Computed values

P diffusion along the fcc Ir Σ3[1-10](112) STGB was studied in GGA-PBEsol (remark: the same calculation in r2SCAN missed its lab check), where its energy of substitutional P relative to the lowest-energy P configuration there equals 0.36 eV, its energy of the P–vacancy complex on Ir sites above the most stable P configuration there equals 1.36 eV and its E(P interstitial or interstitialcy) − E(most stable P state there) equals 0.00 eV.